Relaxed structures from a DFT study of these cases:
- H2 adsorbed on TiN(111), with a full layer of O in the places of the next N, and H on one O in three, carrying the product of O-H* + MoCp2H2 → O-MoH(C5H5)2* + H2
- the reaction MoH(C5H5)2* + H2 → MoH2(C5H5)2* + H* (with that H on an atom that held the fragment) on TiN(111), with a full layer of O in the places of the next N, and H on one O in three, carrying the product of O-H* + MoCp2H2 → O-MoH(C5H5)2* + H2
- the reaction MoH(C5H5)2* + H2 → MoH2(C5H5)* + CpH on TiN(111), with a full layer of O in the places of the next N, and H on one O in three, carrying the product of O-H* + MoCp2H2 → O-MoH(C5H5)2* + H2

They can include metastable forms and reference structures, such as a clean host or a free molecule. Learned potentials proposed many of the starting structures, and made any amorphous part.

A slab (C10H14MoN36O24Ti48), relaxed in r2SCAN+rVV10 with the first 48 atoms held:
133
Lattice="10.3475 0 0 -5.1737 8.9612 0 0 0 30" pbc="T T F"
O 1.725 0 6
O 6.898 0 6
O -0.862 1.494 6
O 4.311 1.494 6
O 1.725 2.987 6
O 6.898 2.987 6
O -0.862 4.481 6
O 4.311 4.481 6
O -3.449 5.974 6
O 1.725 5.974 6
O -0.862 7.468 6
O 4.312 7.468 6
Ti 3.449 0 6.95
Ti 8.623 0 6.95
Ti 0.862 1.494 6.95
Ti 6.036 1.494 6.95
Ti -1.725 2.987 6.95
Ti 3.449 2.987 6.95
Ti 0.862 4.481 6.95
Ti 6.036 4.481 6.95
Ti -1.725 5.974 6.95
Ti 3.449 5.974 6.95
Ti -4.311 7.468 6.95
Ti 0.862 7.468 6.95
N 0 0 8.169
N 5.174 0 8.169
N 2.587 1.494 8.169
N 7.761 1.494 8.169
N 0 2.987 8.169
N 5.174 2.987 8.169
N -2.587 4.481 8.169
N 2.587 4.481 8.169
N 0 5.974 8.169
N 5.174 5.974 8.169
N -2.587 7.468 8.169
N 2.587 7.468 8.169
Ti 1.725 0 9.389
Ti 6.898 0 9.389
Ti -0.862 1.494 9.389
Ti 4.311 1.494 9.389
Ti 1.725 2.987 9.389
Ti 6.898 2.987 9.389
Ti -0.862 4.481 9.389
Ti 4.311 4.481 9.389
Ti -3.449 5.974 9.389
Ti 1.725 5.974 9.389
Ti -0.862 7.468 9.389
Ti 4.312 7.468 9.389
N 0.859 1.493 10.61
N 6.036 1.502 10.61
N -1.72 2.986 10.62
N 3.457 2.991 10.609
N 0.86 4.475 10.615
N 6.037 4.482 10.617
N -1.725 5.972 10.61
N 3.445 5.976 10.621
N 0.863 7.464 10.609
N 6.035 7.465 10.609
N -1.727 8.958 10.604
N 3.444 8.956 10.615
Ti 5.181 0.002 11.818
Ti 2.584 1.507 11.81
Ti 7.75 1.491 11.846
Ti -2.58 4.477 11.841
Ti 0.003 5.967 11.84
Ti 5.169 5.98 11.836
Ti -2.592 7.46 11.841
Ti 2.567 7.467 11.844
Ti 5.166 8.959 11.833
Ti 0.014 2.97 11.852
Ti 5.18 2.998 11.85
Ti 2.585 4.464 11.852
N 4.318 1.506 13.037
N -0.861 7.435 13.028
N -3.467 8.946 13.029
N -0.86 1.509 13.069
N 1.709 2.99 13.07
N 6.884 2.992 13.077
N -0.864 4.483 13.084
N 4.32 4.467 13.075
N -3.449 5.98 13.079
N 1.733 5.986 13.076
N 4.313 7.467 13.077
N 1.736 8.949 13.069
Ti -1.71 8.936 14.131
Ti 0.901 1.437 14.212
Ti 6.068 1.432 14.242
Ti 3.384 2.981 14.234
Ti 0.781 7.492 14.24
Ti 8.679 0.065 14.256
Ti 8.544 2.996 14.262
Ti 6.074 4.543 14.279
Ti 0.891 4.555 14.264
Ti 3.486 5.903 14.252
Ti -1.732 5.988 14.323
Ti -4.308 7.462 14.33
O -5.17 8.954 15.248
O 5.091 0.046 15.297
O 7.752 1.486 15.261
O -2.578 4.49 15.275
O 2.587 4.467 15.263
O -0.002 5.981 15.267
O 5.17 5.989 15.274
O -2.57 7.553 15.325
O 2.673 1.396 15.351
O 0.005 2.978 15.391
O 5.161 2.969 15.374
O 2.58 7.473 15.391
H 4.979 2.779 16.316
H 0.009 2.948 16.358
H 2.627 7.469 16.353
H 1.091 1.226 16.826
Mo 3.411 0.388 17.053
H -0.089 7.004 17.113
H 3.789 1.973 17.457
H 6.241 0.435 17.753
C 1.338 0.952 17.846
C -0.462 7.741 17.806
H 5.484 7.905 17.858
C 5.317 0.037 18.144
C -4.671 8.835 18.379
H -2.411 6.85 18.461
C -1.688 7.647 18.533
H 1.732 2.989 18.75
C 1.245 2.027 18.841
C 4.474 0.675 19.099
C -1.812 8.804 19.337
C 0.033 0.244 19.604
H 4.642 1.638 19.55
C 0.494 1.588 19.891
H 2.521 0.088 19.967
H 4.588 8.607 20.261
H 0.277 2.137 20.798

A slab (C10H16MoN36O24Ti48), relaxed in r2SCAN+rVV10 with the first 48 atoms held:
135
Lattice="10.3475 0 0 -5.1737 8.9612 0 0 0 30" pbc="T T F"
O 1.725 0 6
O 6.898 0 6
O -0.862 1.494 6
O 4.311 1.494 6
O 1.725 2.987 6
O 6.898 2.987 6
O -0.862 4.481 6
O 4.311 4.481 6
O -3.449 5.974 6
O 1.725 5.974 6
O -0.862 7.468 6
O 4.312 7.468 6
Ti 3.449 0 6.95
Ti 8.623 0 6.95
Ti 0.862 1.494 6.95
Ti 6.036 1.494 6.95
Ti -1.725 2.987 6.95
Ti 3.449 2.987 6.95
Ti 0.862 4.481 6.95
Ti 6.036 4.481 6.95
Ti -1.725 5.974 6.95
Ti 3.449 5.974 6.95
Ti -4.311 7.468 6.95
Ti 0.862 7.468 6.95
N 0 0 8.169
N 5.174 0 8.169
N 2.587 1.494 8.169
N 7.761 1.494 8.169
N 0 2.987 8.169
N 5.174 2.987 8.169
N -2.587 4.481 8.169
N 2.587 4.481 8.169
N 0 5.974 8.169
N 5.174 5.974 8.169
N -2.587 7.468 8.169
N 2.587 7.468 8.169
Ti 1.725 0 9.389
Ti 6.898 0 9.389
Ti -0.862 1.494 9.389
Ti 4.311 1.494 9.389
Ti 1.725 2.987 9.389
Ti 6.898 2.987 9.389
Ti -0.862 4.481 9.389
Ti 4.311 4.481 9.389
Ti -3.449 5.974 9.389
Ti 1.725 5.974 9.389
Ti -0.862 7.468 9.389
Ti 4.312 7.468 9.389
N 0.859 1.493 10.61
N 6.036 1.501 10.61
N -1.719 2.985 10.62
N 3.456 2.99 10.609
N 0.859 4.475 10.616
N 6.038 4.482 10.616
N -1.725 5.972 10.61
N 3.443 5.976 10.62
N 0.862 7.464 10.61
N 6.035 7.466 10.609
N -1.727 8.959 10.605
N 3.445 8.956 10.616
Ti 5.18 0.001 11.82
Ti 2.584 1.506 11.811
Ti 7.751 1.489 11.846
Ti 5.178 2.999 11.847
Ti -2.579 4.474 11.837
Ti 2.585 4.464 11.85
Ti 0.003 5.967 11.841
Ti 5.166 5.979 11.831
Ti -2.592 7.461 11.842
Ti 2.565 7.469 11.844
Ti 5.168 8.959 11.836
Ti 0.015 2.97 11.855
N 4.315 1.505 13.036
N -0.864 7.438 13.032
N -3.468 8.947 13.033
N -0.857 1.508 13.072
N 1.71 2.991 13.07
N 6.887 2.992 13.073
N -0.864 4.483 13.085
N 4.321 4.468 13.07
N -3.449 5.98 13.075
N 1.73 5.987 13.077
N 4.313 7.467 13.075
N 1.735 8.947 13.069
Ti -1.718 8.935 14.139
Ti 0.902 1.445 14.221
Ti 6.068 1.437 14.231
Ti 3.389 2.987 14.227
Ti 3.485 5.903 14.245
Ti 0.777 7.492 14.245
Ti 8.675 0.065 14.255
Ti 8.551 2.995 14.266
Ti 6.076 4.545 14.275
Ti 0.889 4.552 14.269
Ti -1.729 5.985 14.323
Ti -4.308 7.463 14.333
O 5.084 0.058 15.303
O 7.747 1.483 15.258
O -2.579 4.488 15.271
O 2.59 4.469 15.263
O -0.004 5.983 15.274
O 5.169 5.987 15.267
O -2.574 7.531 15.305
O 5.176 8.951 15.255
O 2.683 1.411 15.374
O 0.008 2.975 15.389
O 5.172 2.98 15.355
O 2.58 7.468 15.389
H 4.982 2.769 16.297
H 0.07 2.926 16.361
H 2.632 7.422 16.35
H 1.006 0.8 16.873
Mo 3.531 0.519 17.065
H -0.33 6.923 17.249
H 4.014 2.088 17.397
H 6.431 0.159 17.502
H 1.946 3.324 17.501
H 8.363 2.235 17.575
C 1.419 1.136 17.823
C -0.514 7.779 17.88
C 0.34 8.919 18.035
C 1.493 2.571 18.135
H 8.818 2.201 18.167
C -1.668 8.001 18.703
H -2.505 7.332 18.819
C 4.906 0.846 18.948
C 0.752 0.541 18.972
H -4.719 8.464 19.035
H 5.298 1.805 19.25
C 3.674 0.297 19.358
C 1.013 2.766 19.403
C 0.532 1.506 19.914
H 1.005 3.703 19.945
H 2.958 0.779 20.004
H 0.065 1.363 20.88

A slab (C10H16MoN36O24Ti48), relaxed in r2SCAN+rVV10 with the first 48 atoms held:
135
Lattice="10.3475 0 0 -5.1737 8.9612 0 0 0 30" pbc="T T F"
O 1.725 0 6
O 6.898 0 6
O -0.862 1.494 6
O 4.311 1.494 6
O 1.725 2.987 6
O 6.898 2.987 6
O -0.862 4.481 6
O 4.311 4.481 6
O -3.449 5.974 6
O 1.725 5.974 6
O -0.862 7.468 6
O 4.312 7.468 6
Ti 3.449 0 6.95
Ti 8.623 0 6.95
Ti 0.862 1.494 6.95
Ti 6.036 1.494 6.95
Ti -1.725 2.987 6.95
Ti 3.449 2.987 6.95
Ti 0.862 4.481 6.95
Ti 6.036 4.481 6.95
Ti -1.725 5.974 6.95
Ti 3.449 5.974 6.95
Ti -4.311 7.468 6.95
Ti 0.862 7.468 6.95
N 0 0 8.169
N 5.174 0 8.169
N 2.587 1.494 8.169
N 7.761 1.494 8.169
N 0 2.987 8.169
N 5.174 2.987 8.169
N -2.587 4.481 8.169
N 2.587 4.481 8.169
N 0 5.974 8.169
N 5.174 5.974 8.169
N -2.587 7.468 8.169
N 2.587 7.468 8.169
Ti 1.725 0 9.389
Ti 6.898 0 9.389
Ti -0.862 1.494 9.389
Ti 4.311 1.494 9.389
Ti 1.725 2.987 9.389
Ti 6.898 2.987 9.389
Ti -0.862 4.481 9.389
Ti 4.311 4.481 9.389
Ti -3.449 5.974 9.389
Ti 1.725 5.974 9.389
Ti -0.862 7.468 9.389
Ti 4.312 7.468 9.389
N 3.447 -0.001 10.608
N 0.861 1.492 10.612
N 6.037 1.499 10.611
N -1.718 2.983 10.617
N 3.454 2.989 10.61
N 0.858 4.476 10.615
N 6.038 4.481 10.613
N -1.725 5.974 10.61
N 3.441 5.977 10.617
N 0.861 7.466 10.611
N 6.035 7.466 10.609
N 3.445 8.955 10.615
Ti 5.177 0.003 11.83
Ti 2.584 1.504 11.818
Ti 7.755 1.488 11.845
Ti 5.18 2.998 11.844
Ti -2.58 4.471 11.826
Ti 2.583 4.465 11.848
Ti 0.002 5.969 11.84
Ti 5.161 5.975 11.827
Ti -2.59 7.468 11.846
Ti 2.567 7.47 11.846
Ti 5.168 8.96 11.834
Ti 0.016 2.973 11.853
N 4.313 1.497 13.048
N -0.866 7.445 13.039
N -3.458 8.952 13.043
N -0.854 1.506 13.07
N 1.708 2.991 13.073
N 6.885 2.99 13.068
N -0.863 4.481 13.079
N 4.322 4.473 13.061
N -3.45 5.978 13.062
N 1.728 5.987 13.077
N 4.313 7.468 13.072
N 1.734 8.946 13.072
Ti 0.887 1.44 14.225
Ti 6.074 1.435 14.238
Ti 3.401 3.006 14.205
Ti 3.483 5.905 14.243
Ti -1.709 8.924 14.194
Ti 8.669 0.064 14.254
Ti 8.546 2.996 14.257
Ti 6.076 4.546 14.265
Ti 0.894 4.553 14.27
Ti -1.727 5.978 14.308
Ti 0.775 7.493 14.253
Ti 6.031 7.467 14.319
O 5.107 0.063 15.32
O 7.759 1.488 15.262
O 5.183 2.993 15.346
O -2.582 4.488 15.264
O 2.588 4.47 15.265
O -0.011 5.98 15.274
O 5.169 5.985 15.265
O -2.6 7.486 15.266
O 5.178 8.949 15.264
O 2.689 1.452 15.393
O -0.007 2.976 15.386
O 2.579 7.467 15.384
H 5.047 2.808 16.306
H 2.641 7.423 16.345
H -0.016 2.878 16.354
H 1.979 2.803 17.045
Mo 3.456 0.783 17.13
H -0.725 7.033 17.106
H 0.128 0.789 17.369
H 4.339 2.163 17.515
H 4.357 6.955 17.565
C -0.916 7.812 17.828
H 6.177 0.029 17.865
C 1.826 2.187 17.933
C 0.562 1.456 18.102
H 3.969 7.187 18.159
C -0.001 8.842 18.23
H -3.053 7.474 18.402
C -2.136 8.029 18.535
C 4.511 0.686 19.205
C 2.001 2.928 19.18
C 3.208 0.18 19.389
C 0.098 1.685 19.369
H 2.804 3.629 19.361
H 4.919 1.558 19.69
H 9.57 1.232 19.817
H 2.439 0.623 20.002
C 0.981 2.616 20.031
H 0.844 2.998 21.034

A slab (C10H16MoN36O24Ti48), relaxed in r2SCAN+rVV10 with the first 48 atoms held:
135
Lattice="10.3475 0 0 -5.1737 8.9612 0 0 0 30" pbc="T T F"
O 1.725 0 6
O 6.898 0 6
O -0.862 1.494 6
O 4.312 1.494 6
O 1.725 2.987 6
O 6.898 2.987 6
O -0.862 4.481 6
O 4.312 4.481 6
O -3.449 5.974 6
O 1.725 5.974 6
O -0.862 7.468 6
O 4.312 7.468 6
Ti 3.449 0 6.95
Ti 8.623 0 6.95
Ti 0.862 1.494 6.95
Ti 6.036 1.494 6.95
Ti -1.725 2.987 6.95
Ti 3.449 2.987 6.95
Ti 0.862 4.481 6.95
Ti 6.036 4.481 6.95
Ti -1.725 5.974 6.95
Ti 3.449 5.974 6.95
Ti -4.312 7.468 6.95
Ti 0.862 7.468 6.95
N 0 0 8.169
N 5.174 0 8.169
N 2.587 1.494 8.169
N 7.761 1.494 8.169
N 0 2.987 8.169
N 5.174 2.987 8.169
N -2.587 4.481 8.169
N 2.587 4.481 8.169
N 0 5.974 8.169
N 5.174 5.974 8.169
N -2.587 7.468 8.169
N 2.587 7.468 8.169
Ti 1.725 0 9.389
Ti 6.898 0 9.389
Ti -0.862 1.494 9.389
Ti 4.312 1.494 9.389
Ti 1.725 2.987 9.389
Ti 6.898 2.987 9.389
Ti -0.862 4.481 9.389
Ti 4.312 4.481 9.389
Ti -3.449 5.974 9.389
Ti 1.725 5.974 9.389
Ti -0.862 7.468 9.389
Ti 4.312 7.468 9.389
N 0.864 1.493 10.61
N 6.033 1.497 10.612
N -1.719 2.983 10.613
N 3.453 2.992 10.612
N 0.859 4.475 10.613
N 6.036 4.481 10.613
N -1.727 5.971 10.612
N 3.445 5.979 10.613
N -4.309 7.466 10.611
N 0.86 7.468 10.613
N -1.723 8.958 10.611
N 3.448 8.956 10.614
Ti 5.184 0.005 11.829
Ti 2.595 1.495 11.83
Ti 7.753 1.487 11.845
Ti 0.005 2.975 11.837
Ti 5.177 2.991 11.849
Ti 2.584 4.486 11.844
Ti 7.767 4.466 11.834
Ti 0.002 5.97 11.836
Ti 5.163 5.971 11.827
Ti -2.582 7.466 11.849
Ti 2.567 7.471 11.847
Ti -5.171 8.96 11.836
N -3.464 8.947 13.048
N -0.859 1.509 13.065
N 4.312 1.489 13.069
N 1.707 2.987 13.065
N 6.889 2.996 13.058
N -0.863 4.487 13.077
N 4.321 4.463 13.066
N -3.445 5.98 13.066
N 1.736 5.979 13.06
N -0.866 7.462 13.063
N 4.315 7.465 13.071
N 1.732 8.949 13.07
Ti 3.384 0.011 14.231
Ti 8.662 0.064 14.24
Ti 0.899 1.426 14.246
Ti 6.091 1.481 14.2
Ti 3.373 2.986 14.24
Ti 8.544 2.987 14.247
Ti 3.496 5.903 14.242
Ti 0.821 7.422 14.208
Ti 6.07 4.548 14.255
Ti 0.894 4.551 14.25
Ti -1.723 5.97 14.333
Ti 6.029 7.471 14.322
O 2.589 1.493 15.259
O 7.758 1.488 15.274
O -2.58 4.481 15.268
O 2.585 4.475 15.268
O -0.004 5.974 15.286
O 5.172 5.979 15.266
O -2.583 7.468 15.261
O 5.169 8.958 15.27
O 5.153 0.008 15.373
O -0.001 2.983 15.384
O 5.174 2.982 15.379
O 2.598 7.455 15.38
H 5.052 0.132 16.349
H 5.204 2.878 16.343
H -0.012 2.977 16.346
H 2.65 7.403 16.341
H 7.413 0.45 17.283
H 0.643 7.189 17.309
H -2.653 8.657 17.276
H 2.877 2.344 17.459
H 5.224 1.504 17.577
C 2.762 0.243 18.175
C 0.941 7.796 18.155
C 1.814 8.928 18.153
C 2.918 1.654 18.287
Mo 4.885 0.587 18.96
C 7.155 0.409 19.486
H 5.48 2.053 19.524
C 0.576 7.558 19.518
C -2.283 8.671 19.496
C 3.139 1.985 19.646
H 7.748 1.255 19.792
H -2.386 7.631 19.761
H -0.05 6.751 19.862
H 3.305 2.978 20.032
C 1.212 8.539 20.345
C 3.134 0.788 20.408
H 1.165 8.608 21.419
H 3.254 0.716 21.477

A slab (C10H16MoN36O24Ti48), relaxed in r2SCAN+rVV10 with the first 48 atoms held:
135
Lattice="10.3475 0 0 -5.1737 8.9612 0 0 0 30" pbc="T T F"
O 1.725 0 6
O 6.898 0 6
O -0.862 1.494 6
O 4.311 1.494 6
O 1.725 2.987 6
O 6.898 2.987 6
O -0.862 4.481 6
O 4.311 4.481 6
O -3.449 5.974 6
O 1.725 5.974 6
O -0.862 7.468 6
O 4.312 7.468 6
Ti 3.449 0 6.95
Ti 8.623 0 6.95
Ti 0.862 1.494 6.95
Ti 6.036 1.494 6.95
Ti -1.725 2.987 6.95
Ti 3.449 2.987 6.95
Ti 0.862 4.481 6.95
Ti 6.036 4.481 6.95
Ti -1.725 5.974 6.95
Ti 3.449 5.974 6.95
Ti -4.311 7.468 6.95
Ti 0.862 7.468 6.95
N 0 0 8.169
N 5.174 0 8.169
N 2.587 1.494 8.169
N 7.761 1.494 8.169
N 0 2.987 8.169
N 5.174 2.987 8.169
N -2.587 4.481 8.169
N 2.587 4.481 8.169
N 0 5.974 8.169
N 5.174 5.974 8.169
N -2.587 7.468 8.169
N 2.587 7.468 8.169
Ti 1.725 0 9.389
Ti 6.898 0 9.389
Ti -0.862 1.494 9.389
Ti 4.311 1.494 9.389
Ti 1.725 2.987 9.389
Ti 6.898 2.987 9.389
Ti -0.862 4.481 9.389
Ti 4.311 4.481 9.389
Ti -3.449 5.974 9.389
Ti 1.725 5.974 9.389
Ti -0.862 7.468 9.389
Ti 4.312 7.468 9.389
N 0.859 1.493 10.611
N 6.036 1.501 10.61
N -1.719 2.985 10.62
N 3.456 2.99 10.609
N 0.859 4.475 10.616
N 6.038 4.482 10.615
N -1.725 5.972 10.61
N 3.443 5.976 10.62
N 0.862 7.464 10.61
N 6.035 7.466 10.609
N -1.727 8.959 10.605
N 3.445 8.956 10.616
Ti 5.18 0.001 11.821
Ti 2.584 1.506 11.812
Ti 7.751 1.489 11.846
Ti 5.178 2.999 11.847
Ti -2.579 4.474 11.836
Ti 2.584 4.464 11.849
Ti 0.003 5.967 11.841
Ti 5.166 5.979 11.83
Ti -2.592 7.461 11.842
Ti 2.565 7.47 11.845
Ti 5.168 8.96 11.837
Ti 0.015 2.97 11.855
N 4.315 1.504 13.037
N -0.864 7.438 13.032
N -3.467 8.948 13.034
N -0.857 1.508 13.072
N 1.71 2.991 13.07
N 6.887 2.992 13.073
N -0.864 4.483 13.084
N 4.321 4.468 13.069
N -3.449 5.98 13.074
N 1.73 5.988 13.076
N 4.314 7.468 13.075
N 1.736 8.947 13.07
Ti -1.718 8.935 14.143
Ti 0.901 1.445 14.222
Ti 6.068 1.437 14.232
Ti 3.389 2.988 14.226
Ti 3.484 5.904 14.243
Ti 0.778 7.492 14.245
Ti 8.675 0.066 14.256
Ti 8.551 2.996 14.266
Ti 6.076 4.545 14.274
Ti 0.89 4.552 14.268
Ti -1.728 5.985 14.322
Ti -4.308 7.463 14.333
O 5.085 0.059 15.304
O 7.747 1.483 15.259
O -2.58 4.488 15.271
O 2.59 4.47 15.262
O -0.004 5.983 15.274
O 5.169 5.987 15.266
O -2.576 7.527 15.302
O 5.176 8.95 15.257
O 2.683 1.413 15.379
O 0.008 2.977 15.387
O 5.173 2.982 15.354
O 2.58 7.467 15.389
H 4.984 2.772 16.297
H 2.634 7.417 16.35
H 0.075 2.933 16.36
H 0.997 0.814 16.888
Mo 3.528 0.535 17.07
H -0.374 6.916 17.254
H 4.031 2.097 17.4
H 1.964 3.346 17.449
H 6.426 0.123 17.499
H 8.363 2.308 17.592
C 1.417 1.171 17.827
C -0.542 7.777 17.883
C 0.333 8.9 18.036
C 1.508 2.613 18.104
H 8.834 2.25 18.169
C -1.691 8.022 18.709
H -2.54 7.369 18.829
C 4.919 0.841 18.947
C 0.755 0.612 18.996
H -4.727 8.54 19.089
H 5.33 1.793 19.244
C 3.676 0.318 19.36
C 1.042 2.844 19.371
C 0.553 1.602 19.916
H 1.049 3.794 19.889
H 2.971 0.816 20.006
H 0.093 1.487 20.889

A slab (C10H16MoN36O24Ti48), relaxed in r2SCAN+rVV10 with the first 48 atoms held:
135
Lattice="10.3475 0 0 -5.1737 8.9612 0 0 0 30" pbc="T T F"
O 1.725 0 6
O 6.898 0 6
O -0.862 1.494 6
O 4.311 1.494 6
O 1.725 2.987 6
O 6.898 2.987 6
O -0.862 4.481 6
O 4.311 4.481 6
O -3.449 5.974 6
O 1.725 5.974 6
O -0.862 7.468 6
O 4.312 7.468 6
Ti 3.449 0 6.95
Ti 8.623 0 6.95
Ti 0.862 1.494 6.95
Ti 6.036 1.494 6.95
Ti -1.725 2.987 6.95
Ti 3.449 2.987 6.95
Ti 0.862 4.481 6.95
Ti 6.036 4.481 6.95
Ti -1.725 5.974 6.95
Ti 3.449 5.974 6.95
Ti -4.311 7.468 6.95
Ti 0.862 7.468 6.95
N 0 0 8.169
N 5.174 0 8.169
N 2.587 1.494 8.169
N 7.761 1.494 8.169
N 0 2.987 8.169
N 5.174 2.987 8.169
N -2.587 4.481 8.169
N 2.587 4.481 8.169
N 0 5.974 8.169
N 5.174 5.974 8.169
N -2.587 7.468 8.169
N 2.587 7.468 8.169
Ti 1.725 0 9.389
Ti 6.898 0 9.389
Ti -0.862 1.494 9.389
Ti 4.311 1.494 9.389
Ti 1.725 2.987 9.389
Ti 6.898 2.987 9.389
Ti -0.862 4.481 9.389
Ti 4.311 4.481 9.389
Ti -3.449 5.974 9.389
Ti 1.725 5.974 9.389
Ti -0.862 7.468 9.389
Ti 4.312 7.468 9.389
N 0.859 1.493 10.61
N 6.037 1.501 10.61
N -1.719 2.985 10.62
N 3.456 2.99 10.609
N 0.859 4.475 10.616
N 6.038 4.482 10.616
N -1.725 5.972 10.61
N 3.443 5.976 10.62
N 0.862 7.464 10.609
N 6.035 7.466 10.609
N -1.727 8.959 10.605
N 3.445 8.956 10.616
Ti 5.181 0.001 11.821
Ti 2.584 1.506 11.811
Ti 7.751 1.489 11.847
Ti 5.178 2.999 11.848
Ti -2.579 4.475 11.838
Ti 2.586 4.463 11.849
Ti 0.003 5.967 11.841
Ti 5.166 5.979 11.831
Ti -2.592 7.461 11.841
Ti 2.565 7.47 11.845
Ti 5.168 8.959 11.836
Ti 0.014 2.97 11.855
N 4.316 1.505 13.036
N -0.864 7.438 13.031
N -3.468 8.947 13.032
N -0.858 1.508 13.073
N 1.71 2.991 13.069
N 6.888 2.992 13.075
N -0.865 4.482 13.085
N 4.322 4.468 13.07
N -3.449 5.98 13.075
N 1.729 5.987 13.075
N 4.313 7.468 13.074
N 1.736 8.947 13.071
Ti -1.718 8.937 14.136
Ti 0.902 1.445 14.218
Ti 6.069 1.436 14.235
Ti 3.388 2.987 14.227
Ti 3.484 5.905 14.241
Ti 0.778 7.493 14.245
Ti 8.673 0.064 14.257
Ti 8.55 2.995 14.272
Ti 6.075 4.545 14.275
Ti 0.887 4.552 14.265
Ti -1.728 5.987 14.323
Ti -4.307 7.462 14.332
O 5.081 0.057 15.306
O 7.75 1.484 15.264
O -2.579 4.49 15.272
O 2.589 4.471 15.265
O -0.003 5.983 15.274
O 5.168 5.988 15.268
O -2.574 7.534 15.306
O 5.176 8.95 15.252
O 2.684 1.411 15.371
O 0.009 2.975 15.385
O 5.17 2.979 15.358
O 2.578 7.468 15.384
H 4.982 2.766 16.299
H 2.619 7.386 16.344
H 0.107 2.927 16.358
H 1.011 0.742 16.854
Mo 3.522 0.501 17.062
H -0.358 6.897 17.251
H 4.013 2.067 17.4
H 1.937 3.297 17.391
H 6.41 0.121 17.531
H 2.51 5.736 17.648
C 1.413 1.122 17.792
C -0.547 7.751 17.883
C 1.452 2.574 18.035
C 0.312 8.886 18.054
H 2.442 6.244 18.192
C -1.71 7.977 18.692
H -2.554 7.313 18.793
C 0.713 0.577 18.948
C 4.871 0.813 18.964
H -4.744 8.499 19.054
H 5.261 1.769 19.272
C 0.908 2.827 19.266
C 3.631 0.268 19.357
C 0.43 1.586 19.824
H 0.863 3.791 19.755
H 2.912 0.75 19.999
H -0.077 1.485 20.775

A slab (C10H14MoN36O24Ti48), relaxed in r2SCAN+rVV10 with the first 48 atoms held:
133
Lattice="10.3475 0 0 -5.1737 8.9612 0 0 0 30" pbc="T T F"
O 1.725 0 6
O 6.898 0 6
O -0.862 1.494 6
O 4.311 1.494 6
O 1.725 2.987 6
O 6.898 2.987 6
O -0.862 4.481 6
O 4.311 4.481 6
O -3.449 5.974 6
O 1.725 5.974 6
O -0.862 7.468 6
O 4.312 7.468 6
Ti 3.449 0 6.95
Ti 8.623 0 6.95
Ti 0.862 1.494 6.95
Ti 6.036 1.494 6.95
Ti -1.725 2.987 6.95
Ti 3.449 2.987 6.95
Ti 0.862 4.481 6.95
Ti 6.036 4.481 6.95
Ti -1.725 5.974 6.95
Ti 3.449 5.974 6.95
Ti -4.311 7.468 6.95
Ti 0.862 7.468 6.95
N 0 0 8.169
N 5.174 0 8.169
N 2.587 1.494 8.169
N 7.761 1.494 8.169
N 0 2.987 8.169
N 5.174 2.987 8.169
N -2.587 4.481 8.169
N 2.587 4.481 8.169
N 0 5.974 8.169
N 5.174 5.974 8.169
N -2.587 7.468 8.169
N 2.587 7.468 8.169
Ti 1.725 0 9.389
Ti 6.898 0 9.389
Ti -0.862 1.494 9.389
Ti 4.311 1.494 9.389
Ti 1.725 2.987 9.389
Ti 6.898 2.987 9.389
Ti -0.862 4.481 9.389
Ti 4.311 4.481 9.389
Ti -3.449 5.974 9.389
Ti 1.725 5.974 9.389
Ti -0.862 7.468 9.389
Ti 4.312 7.468 9.389
N 0.859 1.493 10.61
N 6.036 1.501 10.61
N -1.719 2.985 10.62
N 3.456 2.99 10.609
N 0.859 4.475 10.616
N 6.038 4.482 10.616
N -1.725 5.972 10.61
N 3.443 5.976 10.62
N 0.862 7.464 10.609
N 6.035 7.466 10.608
N -1.727 8.959 10.604
N 3.444 8.956 10.616
Ti 5.181 0.001 11.821
Ti 2.584 1.506 11.81
Ti 7.75 1.489 11.847
Ti 5.178 2.999 11.848
Ti -2.579 4.475 11.838
Ti 2.585 4.464 11.849
Ti 0.003 5.967 11.841
Ti 5.167 5.979 11.831
Ti -2.592 7.461 11.841
Ti 2.565 7.47 11.845
Ti 5.168 8.959 11.835
Ti 0.014 2.97 11.854
N 4.316 1.505 13.036
N -0.863 7.437 13.031
N -3.468 8.947 13.032
N -0.859 1.509 13.072
N 1.71 2.991 13.068
N 6.888 2.992 13.076
N -0.864 4.482 13.086
N 4.321 4.468 13.07
N -3.449 5.98 13.076
N 1.73 5.987 13.077
N 4.313 7.467 13.075
N 1.735 8.947 13.07
Ti -1.717 8.937 14.136
Ti 0.902 1.445 14.217
Ti 6.069 1.436 14.235
Ti 3.388 2.986 14.227
Ti 3.484 5.903 14.245
Ti 0.777 7.493 14.245
Ti 8.674 0.065 14.255
Ti 8.55 2.995 14.273
Ti 6.075 4.545 14.275
Ti 0.887 4.552 14.267
Ti -1.729 5.986 14.323
Ti -4.307 7.462 14.332
O 5.083 0.056 15.305
O 7.75 1.483 15.264
O -2.58 4.49 15.272
O 2.589 4.468 15.262
O -0.004 5.983 15.274
O 5.169 5.988 15.268
O -2.574 7.536 15.308
O 5.175 8.95 15.251
O 2.682 1.411 15.367
O 0.009 2.975 15.386
O 5.169 2.978 15.358
O 2.579 7.468 15.389
H 4.979 2.767 16.299
H 0.104 2.925 16.359
H 2.629 7.426 16.35
H 1.016 0.759 16.84
Mo 3.513 0.5 17.062
H -0.319 6.924 17.244
H 3.989 2.07 17.401
H 1.91 3.309 17.455
H 6.399 0.186 17.55
C 1.409 1.117 17.791
C -0.528 7.77 17.88
C 1.421 2.562 18.069
C 0.301 8.925 18.062
C -1.702 7.961 18.684
H -2.531 7.278 18.772
C 0.692 0.533 18.918
C 4.834 0.828 18.98
H -4.751 8.448 18.993
H 5.201 1.789 19.302
C 0.847 2.777 19.293
C 3.607 0.249 19.362
C 0.374 1.515 19.811
H 0.775 3.728 19.805
H 2.872 0.707 20.003
H -0.155 1.385 20.746
